an O vacancy near the interface of SiO2 on Si(001) (model 3), 5.7 Å into the amorphous SiO2 from interface 1, total charge 0, reaction: Si-Si + NH3 → Si-NH2 + H-Si by RPBE (remark: one path at one site in one model; an end point may not be fully relaxed; may include a change elsewhere in the stack; more than one step, with one saddle converged; not checked against measurements) -> energy of the transition state relative to the neutral site alone and NH3 in the gas 1.87 eV